{"compound": "tetragonal MgCuO₂", "space_group": "No. 123", "method": "RPA@r²SCAN", "ΔE_f [eV/atom]": -1.5}
{"compound": "rhombohedral CuFe₂IO₆", "space_group": "No. 146", "method": "DFT-PBEsol", "ΔE_f [eV/atom]": -0.8}
{"compound": "trigonal LiYS₂", "space_group": "No. 156", "method": "DFT-r2SCAN", "ΔE_f [eV/atom]": -2.1}
{"compound": "orthorhombic TaIr", "space_group": "No. 62", "method": "PBEsol+SOC", "remark": "doubtful: it includes the strain energy of another functional's geometry", "ΔE_f [eV/atom]": -0.6}
{"compound": "trigonal SrWF₆", "space_group": "No. 149", "method": "DFT (LDA)", "ΔE_f [eV/atom]": -3.1}
{"compound": "tetragonal Cd₅Se₂Te₃", "space_group": "No. 119", "method": "PET-OMAD-S (machine-learned potential)", "ΔE_f [eV/atom]": -0.4}
{"compound": "rhombohedral TaWTiC₃", "space_group": "No. 146", "method": "DFT-r2SCAN", "ΔE_f [eV/atom]": -0.2}
{"compound": "Ge3S3Se2Te", "space_group": "P3m1", "method": "r²SCAN+rVV10", "ΔE_f [eV/atom]": -0.2}
{"compound": "LaRu2As2", "space_group": "I4/mmm", "method": "r²SCAN+SOC", "ΔE_f [eV/atom]": -0.9}
{"compound": "rhombohedral La₂OCl", "space_group": "No. 166", "method": "BEEF-vdW", "ΔE_f [eV/atom]": -2.3}
{"compound": "monoclinic Cd₂SbAsS₄Br₂", "space_group": "No. 8", "method": "DFT-r2SCAN", "ΔE_f [eV/atom]": -0.6}
{"compound": "tetragonal KNaMg₂Bi₂", "space_group": "No. 99", "method": "DFT-PBEsol", "ΔE_f [eV/atom]": -0.4}
{"compound": "Y2Zn6In", "space_group": "P-3m1", "method": "DFT-HSE06", "remark": "doubtful: it includes the strain energy of another functional's geometry", "ΔE_f [eV/atom]": -0.3}
{"compound": "tetragonal Hf₃RhCu₂", "space_group": "No. 123", "method": "DFT-HSE06", "ΔE_f [eV/atom]": -0.4}
{"compound": "tetragonal TaNi", "space_group": "No. 123", "method": "PET-OMat-S (machine-learned potential)", "ΔE_f [eV/atom]": -0.2}
{"compound": "tetragonal MoZn₈", "space_group": "No. 139", "method": "PET-OMat-S (machine-learned potential)", "ΔE_f [eV/atom]": 0.1}
{"compound": "Zr2TaNb5Se12", "space_group": "P1", "method": "r²SCAN+rVV10", "remark": "doubtful: it includes the strain energy of another functional's geometry", "ΔE_f [eV/atom]": -1.0}
{"compound": "orthorhombic Hf₂ZrTiO₈", "space_group": "No. 65", "method": "N12", "ΔE_f [eV/atom]": -3.3}
{"compound": "monoclinic Sr₂SnO₂Se₂", "space_group": "No. 12", "method": "DFT-r2SCAN", "ΔE_f [eV/atom]": -2.1}
{"compound": "tetragonal SrCuF₄", "space_group": "No. 140", "method": "DFT (LDA)", "remark": "doubtful: it includes the strain energy of another functional's geometry", "ΔE_f [eV/atom]": -3.0}
{"compound": "tetragonal Nb₂ReZn", "space_group": "No. 123", "method": "r²SCAN+rVV10", "ΔE_f [eV/atom]": -0.1}
{"compound": "rhombohedral HgGeO₃", "space_group": "No. 167", "method": "rSCAN", "remark": "doubtful: it includes the strain energy of another functional's geometry", "ΔE_f [eV/atom]": -1.1}
{"compound": "triclinic Ba₂IrBiO₆", "space_group": "No. 2", "method": "DFT-r2SCAN", "remark": "doubtful", "ΔE_f [eV/atom]": -1.9}
{"compound": "tetragonal Zr₅TaIr₂", "space_group": "No. 115", "method": "TM", "ΔE_f [eV/atom]": -0.4}
{"compound": "tetragonal Zr₄HfRu", "space_group": "No. 123", "method": "optB88-vdW", "ΔE_f [eV/atom]": -0.2}
{"compound": "monoclinic BiSb₃SeTe₅", "space_group": "No. 6", "method": "DFT (LDA)", "ΔE_f [eV/atom]": -0.2}
{"compound": "TiIrRhIn", "space_group": "I-4m2", "method": "DFT-HSE06", "ΔE_f [eV/atom]": -0.9}
{"compound": "hexagonal PtAgIn₆", "space_group": "No. 187", "method": "PET-OMAD-S (machine-learned potential)", "ΔE_f [eV/atom]": 0.0}
{"compound": "hexagonal Au₅Si", "space_group": "No. 189", "method": "r²SCAN+D3(BJ)", "remark": "doubtful: it includes the strain energy of another functional's geometry", "ΔE_f [eV/atom]": 0.1}
{"compound": "trigonal Mg₃HgS₂Te₂", "space_group": "No. 156", "method": "DFT-PBEsol", "ΔE_f [eV/atom]": -0.9}
{"compound": "Mg4SiGeO8", "space_group": "P3m1", "method": "r²SCAN+D3(BJ)-ATM", "ΔE_f [eV/atom]": -2.8}
{"compound": "LiMgPtSb", "space_group": "F-43m", "method": "rev-vdW-DF2", "ΔE_f [eV/atom]": -0.6}